First-principles data

gaseous Pd(CO)4 (name: tetracarbonylpalladium) was studied in binary-encounter-Bethe (BEB) theory on G0W0 levels//ωB97X-D3(BJ) (remark: not checked against measurements), where its total ionisation cross section σ_ion for 10 eV electrons equals 0.327 Å², its total ionisation cross section σ_ion for 12 eV electrons equals 1.13 Å², its total ionisation cross section σ_ion for 15 eV electrons equals 2.35 Å², its total ionisation cross section σ_ion for 20 eV electrons equals 5.40 Å², its total ionisation cross section σ_ion for 30 eV electrons equals 10.9 Å² and its total ionisation cross section σ_ion for 50 eV electrons equals 16.0 Å².

a polar Pca2_1 Hf0.5Zr0.5O2(001) slab between the Ti faces of two TiN(111) electrodes shorted together (8 cation planes thick, ordered alloy, rock-salt TiN strained to fit the film, abrupt single-domain model, polarization counted from cubic fluorite, with Y in place of all the outermost cations and 1/2 O removed for each outermost cation at its top interface, polarized away from the top interface) was studied in RPBE on r2SCAN+rVV10 geometries (remark: the same calculation in HSE06 missed its lab check; the film became distorted at an interface), where its electron injection barrier at the electrode from which the polarization points away equals 1.69 eV, its E_C − E_F at the interface that the polarisation points towards equals 0.30 eV, its φ_Bp at the interface where P points from the electrode into the film equals 2.43 eV and its hole SBH at the interface on the head side of the polarization vector equals 3.82 eV.

The V_Y–V_O center in cubic Y2O3 (charge 0, spin 1/2, on the Y site with 6 O at a mean 2.28 Å, about C1 symmetry, nucleus: O with 3 Y at 2.14 to 2.19 Å, 3.27 Å from the atom with the most spin) was studied in HSE06 (remark: this charge is never the stable one), where its smallest-magnitude principal value of the ¹⁷O hyperfine tensor equals 0.32 MHz, its ¹⁷O A-tensor eigenvalue of intermediate magnitude equals 0.51 MHz, its principal component of A(¹⁷O) with the largest absolute value equals -9.03 MHz and its core contribution to the ¹⁷O Fermi contact term equals 2.58 MHz.

The reaction SiH2(g) + CH3* → CH2(SiH3)* (insertion in a surface bond) at a surface Si atom on otherwise H-terminated 3C-SiC(001)-(2×1) surface (neighbouring Si atom carrying H, lateral cell area 1.52 nm²) was studied in r2SCAN+rVV10, where its Si–C distance for the bond formed in the reaction, in the product equals 1.87 Å and its Si–H distance for the bond formed in the reaction, in the product equals 1.49 Å.

Within HSE06 (relaxed in HSE06), interstitial H in amorphous In-Si oxide (In:Si = 5:1) (remark: a learned potential made the glass; not checked against measurements; the RPA puts such levels lower in energy; some of its traps are shallow in r2SCAN, and may ionise in a larger cell) is found to have a standard deviation across samples of the thermodynamic (+1/-1) transition level, each charge state at its most stable site of 0.10 eV.

a 4-layer stack of WSi2N4 in AbBcBbA BcCaCcB CaAbAaC BcCaCcB stacking (sites lettered from the bottom, anions in capitals) was studied in HSE06 on r2SCAN+rVV10 geometries (remark: not checked against measurements), where its theoretical VBM–CBM gap equals 2.46 eV.

Within r2SCAN ΔSCF on r2SCAN+rVV10 geometries, a surface O atom (bonded to 3 Ti, and to Al of the adsorbate; level with the adsorbate-free surface's top heavy atom; one of 2 alike) beside the adsorbed product of the step O-H* + AlMe3 → O-AlMe2* + CH4 on TiN(111) slab capped by a complete O plane in place of the next N plane, with one O–H bond per three capping O atoms (surface coverage 1.08 nm⁻²) (remark: its lab check passed, but had no case like this; an idealized termination; the product may have lower forms) is found to have a BE(O 1s) relative to the Fermi edge with single-line experimental calibration of 530.87 eV.

Within PBEsol ΔSCF on HSE06 geometries, a Si atom (bonded to 1 O at 1.59 Å and 3 Si at 2.35 to 2.36 Å; bonded to the added O; 0.9 Å into the Si from the interface) at a Si dangling bond (backed by three Si, a model of the Pb1 centre) with added O (charge -1; 0.2 Å into the Si from the interface) in a stack of (001)Si/Si4O5N2 structure (remark: atoms' shifts narrowly missed their lab check; one small model of the interface; the frozen core made Si's shifts 12% too large in test molecules) is found to have a Si 2p CLS vs. the average BE inside defect-free Si of 0.00 eV, an initial-state part of ΔE_B(Si 2p) w.r.t. the mean E_B of interior sites in the Si with the defect absent of -0.48 eV and a final-state contribution to the Si 2p core-level shift relative to the mean line inside defect-free Si of 0.48 eV.

Within B3LYP-D4/C-PCM with no outer waters, aqueous [La(C2O4)2(H2O)4]⁻ (dodecahedral, singlet, ligand bound by 4 carboxyl O; ligand, in any protonation state: oxalate) is found to have an O-H bond distance (most positive H) of 0.970 Å, a vibrational ZPE of 377.6 kJ/mol and a CN(La) of 8.

The Y_Hf–Sn_Hf center in m-HfO2 (charge 0, spin 1/2, about C1 symmetry, nucleus: Y with 7 O at 2.15 to 2.39 Å, part of the defect, 4.5 Å from the atom with the most spin) was studied in HSE06, where its net unpaired spin inside the atomic Voronoi polyhedron equals 0.009 electrons, its s-orbital spin population in the atom's PAW sphere equals 0.002 electrons, its spin-up minus spin-down p occupation in the atom's PAW sphere equals 0.011 electrons, its d-orbital spin population in the atom's PAW sphere equals 0.005 electrons and its atomic f spin population ρ_f (PAW sphere) equals 0.002 electrons.

Within HSE06, Au on Ga's site in zinc-blende GaP (F-43m) (charge -1, spin 1/2, about Cs symmetry) is found to have a N↑ − N↓ summed over all Au atoms of 0.23 electrons, a N↑ − N↓ summed over all Ga atoms of 0.10 electrons and a N↑ − N↓ summed over all P atoms of 0.67 electrons.

Within r2SCAN with half a core hole, an O atom (neighbours Ga at 1.83 Å (which has 4 O), Zn at 1.88 Å (3 O), Zn at 1.95 Å (4 O)) in amorphous gallium zinc oxide with an atomic Ga:Zn ratio of 1:1 (pristine, quenched model 3, 1 eV broadening, energies calibrated against the measured ZnO peak) (remark: not checked against measurements; a learned potential made the glass) is found to have an O K-edge peak absorption cross section (single peak) of 1.05 Mb.

antipolar orthorhombic Pbca ZrO2 with cation fractions of 6.25% zinc and 6.25% tungsten (zero pressure, one Zr28Zn2W2O64 SQS) was studied in LDA (remark: not checked against measurements), where its pseudocubic lattice parameter, shortest axis equals 4.965 Å, its b_pc (a_pc ≤ b_pc ≤ c_pc) equals 5.018 Å and its longest pseudocubic lattice constant equals 5.187 Å.

The point defect Sn_Al in B3 AlAs (charge +1, atom: Al with 4 As at 2.45 to 2.47 Å, 4.1 Å from the defect) was studied in r2SCAN ΔSCF (remark: such values missed their lab check, which had only other elements; one k-point can split like atoms by about 0.3 eV), where its ΔE_B(Al 2p) relative to the perfect crystal equals 0.32 eV, its initial-state component of the aluminum 2p XPS chemical shift, referenced to the defect-free host equals 0.33 eV and its final-state term of the Al 2p CLS (referenced to the defect-free bulk) equals -0.01 eV.

Within HSE06, Ca on Ga's site next to Cd on Ga's site in wurtzite GaN (P63mc) (in its lowest form at each charge) (remark: the spin is unsure; not checked against measurements) is found to have an acceptor level (0/-1) above E_v of 0.43 eV, a linear pressure coefficient of ε(0/-1) − E_VBM of -2 meV/GPa and a linear pressure coefficient of E_CBM − ε(0/-1) of 40 meV/GPa.

The etch step (*O)2SiF2 + HF(g) → (*O)SiF3 + *OH (HF breaking the Si-O back bond; once the site has reacted with 1 HF) on α-cristobalite SiO2(101) with a surface NH2 density of 4.9 nm⁻² (lateral cell size: 1.63 nm²) was studied in rev-vdW-DF2//r2SCAN+rVV10 (remark: not checked against measurements; the surface is metastable, as it has a lower form), where its adsorption energy ΔE_ads of the unreacted species (more negative = more strongly bound) equals -0.59 eV, its ΔE (separated reactants → product) equals -0.11 eV and its reaction energy ΔE at the best site identified (product minus isolated reactants) equals -0.44 eV.

Within HSE06 ΔSCF, an O atom (bonded to 1 Ga at 1.97 Å and 2 In at 2.10 to 2.11 Å; 2.4 Å from the defect's centre; 1.4 Å into the amorphous InGaZnO4 from the interface) at an O vacancy (charge +2; 2.2 Å into the amorphous InGaZnO4 from the interface) in a stack of a-SiO2 on a-InGaZnO4 (remark: atoms' shifts narrowly missed their lab check; one small model of the interface; includes a wider rearrangement of the stack; an unsure alignment; the defect has rebonded away from its first site) is found to have an O 1s BE shift vs. the same atom without the defect of 0.55 eV.

The point defect Cr_Al in 2H-AlN (total spin moment of 3 μB in the 0 charge state and 4 μB in the -1 charge state) was studied in HSE06 (remark: such barriers missed their lab check, and real ones can be far lower), where its classical electron-capture energy barrier from the crossing of the configuration-coordinate curves, initial charge 0 equals 0.48 eV, its Marcus barrier height for electron trapping at the defect with charge 0 equals 0.44 eV and its Marcus hole-capture barrier, q = -1 equals 2.39 eV.

Within r2SCAN+rVV10, an individual Ta adatom on Au(111) at +1.5% (tensile) in-plane biaxial strain (remark: the adatom is metastable, as it's lower once it enters or rearranges the surface) is found to have a shortest adatom–Au bond length at the global-minimum site of 2.48 Å, a height above the topmost atom of the clean surface at the most stable adsorption site of 1.42 Å, a Bader charge at the most stable site of 1.35 e and an adatom spin moment magnitude (Hirshfeld) at the preferred adsorption site of 1.06 μB.

An I atom (in I2Ti; bonded to Ti; accepting an H bond from O; one of 2 alike) of the adsorbed product of the step O-H* + O-TiI3* → (O)2TiI2* + HI (earlier: TiI4 binds at O-H and loses I as HI) on OH-terminated anatase TiO2(001) (4.7 terminal OH nm⁻²) (surface coverage 0.78 nm⁻²) was studied in r2SCAN+rVV10 (remark: the real surface's full reconstruction is left out; the product may have lower forms), where its internuclear distance of the iodine-titanium bond equals 2.60 Å, its r(H···A) as hydrogen-bond acceptor from O–H equals 2.71 Å and its perpendicular height above the outermost heavy atom of the adsorbate-free substrate equals 2.7 Å.

A Si atom (bonded to H and 2 Cl, and to 3 Ru of the surface) of intact adsorbed SiCl2 on H/Ru(0001) (1 ML, fcc hollow) (surface coverage 0.99 nm⁻²) was studied in PBEsol ΔSCF on r2SCAN+rVV10 geometries (remark: its lab check passed, but had no case like this; a bond of the surface opens), where its BE(Si 2p3/2) relative to the Fermi edge with single-line experimental calibration equals 100.92 eV.

A P atom (in C4H11O3P; bonded to 3 O and C) of reacted BuPO3H2 (bonded to the surface, from which Cl came loose) on Si(100)-(2×1), with one Cl on each dimer atom (coverage 0.42 per nm²) was studied in PBEsol ΔSCF on r2SCAN+rVV10 geometries (remark: not checked against measurements; other products may be lower), where its core-level P 2p3/2 binding-energy shift (relative to P bonded to 3 O and C in gaseous BuPO3H2) equals 0.76 eV.

Within r2SCAN, an interstitial W impurity in carbon-doped silicon oxide (SiCOH) with 2 CH3 per 3 Si (net charge 0, mean of the cells) (remark: the glass is a bond-switching model) is found to have a Bader charge of W at the start of migration of 1.71 e, a net spin moment at the start of migration of 0.5 μB, a nearest-neighbour distance of W in the initial state of migration of 1.68 Å and a glass strain energy at the initial minimum of the migration path of 12.00 eV.

The point defect B_i in luzonite Ga0.75Al0.25As (P-43m) (chemically ordered alloy) was studied in r2SCAN (remark: the spin is unsure; a lower state may be missing), where its number of singly occupied orbitals in the +1 charge state equals 0.0, its number of singly occupied orbitals in the 0 charge state equals 1, its number of singly occupied orbitals in the -1 charge state equals 0.0 and its B site-projected magnetic moment inside the PAW augmentation sphere, defect charge 0 equals 0.04 μB.

Within r2SCAN + transition-state theory, H_i in a-In-Ga-O (In:Ga = 1:5) (number of atoms: 180, sample index: 4) (remark: a learned potential made the glass; the activation energy is too high, to judge by measurements) is found to have a log10 D (cm²/s) at 100 °C, q = +1 of -18.2, a log10 D (cm²/s) at 200 °C, q = +1 of -14.6 and a log10 D (cm²/s) at 300 °C, q = +1 of -12.3.

Within r2SCAN, the recoil ejection of Pd from the surface of bare Pd(100) (kick along the outward normal to the Pd atom, which has 8 Pd-Pd bonds to the surface and is outermost, 1.21 nm² cell at 0 K) (remark: this method missed its lab check on differences between elements' cohesive energies; r2SCAN probably overstates the slab's magnetism) is found to have an unrelaxed removal energy of neutral Pd (all atoms fixed) of 4.87 eV.

Within r2SCAN+rVV10, the etch step (*N)2SiF2 + HF(g) + H2O(g) → (*N)SiF3 + *NH + H2O(g) (HF breaking the Si-N back bond, with H2O as the proton's relay; once the site has reacted with 1 HF; the site also has a dative bond to *NH2) on β-phase Si3N4 (0001) surface functionalized with OH at 6.0 groups/nm² and NH at 6.0 groups/nm² (lateral cell size: 1.50 nm²) (remark: the surface is metastable, as it has a lower form) is found to have a final-state length of the newly formed Si–F bond of 1.68 Å and a final-state length of the newly formed N–H bond of 1.01 Å.

Within PBE0-D3(BJ)/SMD//B3LYP-D4, Si–O bond cleavage in Si(OSiH3)F2-OSiH3 (a cluster model of SiO2) by OH⁻ in aqueous solution (no further explicit waters, etchant at 1 mol/L, associative path) (remark: this method missed its lab check; with so few waters the separated reactants lie too high, so the etchant seems too reactive) is found to have a ΔG_RC relative to isolated reactants (T = 25 °C) of 20.3 kJ/mol, a G_rel of the 1st TS (forming Si–O bond, 25 °C, zero at separated reactants) of 41.5 kJ/mol, a ΔG_IM relative to the sum of the isolated reactants (adduct intermediate, T = 25 °C) of -104.4 kJ/mol, a relative Gibbs energy of TS2 (Si-O cleavage and H transfer, 25 °C, separated reactants = 0) of -36.8 kJ/mol and a ΔG of the product complex vs. separated reactants (25 °C) of -77.0 kJ/mol.

Within r2SCAN+rVV10 on rev-vdW-DF2 geometries, an ordered monolayer of the thiol C11H25NS (R-SH → RS* + H*, R = 11-aminoundecyl, H* on a surface anion) on pristine (10-10) surface of wurtzite ZnO (grafting density 3.98 molecules/nm², 2 per simulation cell) (remark: this kind of calculation missed its lab check; such changes were mostly too negative) is found to have a Φ_coated − Φ_uncoated (step in E_vac at zero band bending) of -0.22 eV.

Within LAK on r2SCAN geometries, a Zn atom (neighbours O at 1.87, 1.91 and 2.06 Å; nearest metal Ga at 2.66 Å; 1.68 Å from the defect) at an O vacancy with one H 3.4 Å away (charge 0; as H on metal; the missing O was bonded to 1 Ga and 3 Zn; the metals nearest to the vacant site are Zn at 1.7 Å, Ga at 1.8 Å, Zn at 2.0 Å, In at 3.2 Å and Ga at 3.5 Å) in amorphous 3:2:1 indium-gallium-zinc oxide (remark: a learned potential made the glass; this form is never the stable one in HSE06) is found to have a s-orbital spin population in the atom's PAW sphere of 0.034 electrons, an on-site p spin magnetisation within the PAW radius of 0.050 electrons and a d-orbital spin population in the atom's PAW sphere of 0.020 electrons.

The Ge_Zr–C_O center in monoclinic ZrO2 (charge +1, spin 1/2, on the O site with 4 Zr at a mean 2.21 Å, about C1 symmetry, nucleus: O with 3 Zr at 2.09 to 2.18 Å, 2.73 Å from the atom with the most spin) was studied in HSE06 (remark: this charge is never the stable one), where its smallest-magnitude principal value of the ¹⁷O hyperfine tensor equals -7.62 MHz, its ¹⁷O A-tensor eigenvalue of intermediate magnitude equals -7.89 MHz, its principal component of A(¹⁷O) with the largest absolute value equals -17.0 MHz and its core contribution to the ¹⁷O Fermi contact term equals 2.09 MHz.

an individual Au adatom on Cu(110) at +1.5% (tensile) in-plane biaxial strain was studied in transition-state theory on PBEsol with r2SCAN+rVV10's prefactor (remark: not checked against measurements), where its k_hop per path along the easiest direction (T = 25 °C) equals 220000 s⁻¹, its k_hop per path along the easiest direction (T = 100 °C) equals 5.2e+06 s⁻¹, its k_hop per path along the easiest direction (T = 250 °C) equals 1.9e+08 s⁻¹ and its k_hop per path along the easiest direction (T = 400 °C) equals 1.4e+09 s⁻¹.